Calculated properties

Crystal; Symmetry; Case; Functional; Remark; Result
YSc2In3N6; Cm; neutral V_Sc (site 1 of 2), supercell of 24 atoms; TPSS; -; "net spin magnetization integrated over the cell 2.979 μB; largest local magnetic moment (spin contribution) 0.336 μB"
Cd6SSe2Te3; Pmm2; Sb_Se, substitution level 1/4; mBEEF; doubtful: the moment doesn't fit the electron count, so bands are partly filled on this k-mesh; "net spin magnetization integrated over the cell 0.669 μB; largest local magnetic moment (spin contribution) 0.153 μB"
KVS2O8; R-3; N_O (4-fold site), substitution level 1/32; r2SCAN+rVV10; -; "net spin magnetization integrated over the cell 7 μB; largest local magnetic moment (spin contribution) 1.629 μB"
Rb2SrCaAs2; P-4m2; Si_As, substitution level 1/8; PBEsol+SOC; -; "net spin magnetization integrated over the cell 0.997 μB; max. abs. orbital moment on a single atom 0.005 μB"
Pb8S5Se3; P-1; Bi_Se (site 1 of 2), substitution level 1/6; BEEF-vdW; doubtful; "net spin magnetization integrated over the cell 0.166 μB; largest local magnetic moment (spin contribution) 0.034 μB"
AlSiCN; P3m1; vanadium on the silicon site, substitution level 1/18; DFT-r2SCAN; -; "net spin magnetization integrated over the cell 1 μB; largest local magnetic moment (spin contribution) 0.816 μB"
MgZnSi2P4; I-4; Au_Mg, substitution level 1/5; DFT-r2SCAN; -; "net spin magnetization integrated over the cell 0.926 μB; largest local magnetic moment (spin contribution) 0.148 μB"
Sc3AlO6; R-3; P_O (site 2 of 2), substitution level 1/24; DFT-r2SCAN; -; "net spin magnetization integrated over the cell 1 μB; largest local magnetic moment (spin contribution) 0.454 μB"
zircon-type LuVO4; -; Ag_Lu, substitution level 1/6; MGGAC; -; "net spin magnetization integrated over the cell 2.031 μB; largest local magnetic moment (spin contribution) 0.667 μB"
LiH3NI; P21; neutral V_H (site 3 of 3), supercell of 24 atoms; r2SCAN+D3(BJ); -; net spin magnetization integrated over the cell 1 μB
chalcopyrite CuAlS2; I-42d; Zr_Al, substitution level 1/10; MS1; -; "net spin magnetization integrated over the cell 0.999 μB; largest local magnetic moment (spin contribution) 0.655 μB"
In6GaAlN8; Cm; neutral In vacancy (site 6 of 6), 32-atom cell; r2SCAN+D3(BJ)-ATM; -; "net spin magnetization integrated over the cell 3 μB; largest local magnetic moment (spin contribution) 0.680 μB"
La2MoO6; I41/acd; Co_Mo, substitution level 1/4; r2SCAN+rVV10; -; "net spin magnetization integrated over the cell 3 μB; largest local magnetic moment (spin contribution) 1.723 μB"
Rb2LiFeF6; Fm-3m; Sn_Fe, substitution level 1/4; DFT-PBEsol; -; "net spin magnetization integrated over the cell 14 μB; largest local magnetic moment (spin contribution) 3.997 μB"
ZnRhF6; R-3; Sb_Rh, substitution level 1/4; DFT-r2SCAN; -; "net spin magnetization integrated over the cell 2 μB; largest local magnetic moment (spin contribution) 0.426 μB"
beta-MgMoO4; -; Zn_Mo (site 2 of 2), substitution level 1/4; r2SCAN+rVV10; -; "net spin magnetization integrated over the cell 4 μB; largest local magnetic moment (spin contribution) 1.435 μB"